DFT results

In3Sc4N7 (space group Immm), Ge_In defect (site 2 of 2), 1/6 substitution
functional: DFT (r2SCAN)
cell parameter a: 3.224 angstrom
cell length b: 4.551 angstrom
c-axis lattice parameter: 22.45 angstrom
average bond length at the dopant site (6 nearest neighbors): 2.219 angstrom
volumetric strain based on volume per atom: -1.264 %

Ag2GeSiTe4 (space group Fmm2), Au substituting for Ge, 1 in 4
functional: hybrid DFT (HSE06)
remark: doubtful: it includes the strain energy of another functional's geometry
energy of substitution: -0.03 eV

RuTiBa2O6 (space group I4/mmm), neutral V_O defect, 30-atom simulation cell
functional: DFT (r2SCAN)
DOS within ~0.4 eV of EF: 0.256 states/eV per atom
spin polarization ratio near the Fermi energy: -95.80 %
total magnetic moment per cell: 6 μB
maximum atom-resolved spin moment: 1.714 μB

Ag4LaMg8 (space group I4/mmm), neutral V_La defect, pure-element reservoirs, 52-atom supercell
functional: PET-OMat-S (machine-learned potential)
formation energy: 1.93 eV

CoRuBaO5 (space group C2/c), neutral V_Ba defect, 32-atom simulation cell
functional: hybrid DFT (HSE06)
remark: doubtful
calculated widest gap in the density of states around EF: 1.181 eV
calculated energy gap between occupied and unoccupied states: 1.181 eV
total magnetic moment per cell: 6 μB
maximum atom-resolved spin moment: 3.059 μB

(110)-oriented Zn4ScLa3 surface (space group P4/mmm), 12.3 Å thick
functional: HSE03
work function φ: 3.16 eV

ordered HfSe0.5S1.5 (space group Pm)
functional: r2SCAN+D3(BJ)
mean interatomic distance between sulfur and its 3 nearest neighbouring atoms: 2.541 angstrom
mean interatomic distance between selenium and its 3 nearest neighbouring atoms: 2.665 angstrom

elpasolite Rb₂NaHoF₆, substitutional potassium on the rubidium site, substitution level 1/6
functional: DFT-PBEsol
total magnetic moment per cell: 12 μB
maximum atom-resolved spin moment: 3.866 μB

β-TaNO (space group P21/c), Hf substituting for Ta, 1 in 8
functional: DFT-PBEsol
energy of substitution: 0.32 eV

Ta2MoGa2 (space group P4/mbm), (100) surface, 13.4 Å film
functional: DFT-PBEsol
DOS within ~0.2 eV of EF: 0.598 states/eV per atom

(101)-oriented B11 AgTi surface, 5.4 Å thick
functional: DFT (LDA)
remark: doubtful
DOS within ~0.2 eV of EF: 1.064 states/eV per atom

ordered In0.25Ga0.25Al0.5P0.5Sb0.5 (space group Cm)
functional: PET-OMAD-S (machine-learned potential)
isotropic aggregate VP: 4.693 km/s
transverse elastic wave velocity in the polycrystal: 2.554 km/s
θD from the mean sound velocity: 288.3 K

TlKSe2 (space group I4/mcm), neutral V_K defect, pure-element reservoirs, 32-atom supercell
functional: r2SCAN-L
remark: doubtful: it includes the strain energy of another functional's geometry
formation energy: 3.28 eV

(110)-oriented MnCs2Br6 surface (space group Fm-3m), 11.2 Å thick
functional: hybrid DFT (HSE06)
calculated energy gap: 1.22 eV

Ag2Mg4Ca (space group P42/mnm), neutral V_Mg defect, 28-atom simulation cell
functional: DFT (r2SCAN)
DOS within ~0.4 eV of EF: 0.402 states/eV per atom

Cd2Zn3SSe4 (space group R3m), neutral Cd vacancy (next to 4 Se), 30-atom cell
functional: DFT-PBEsol
calculated widest gap in the density of states around EF: 0.789 eV
calculated energy gap between occupied and unoccupied states: 0.000 eV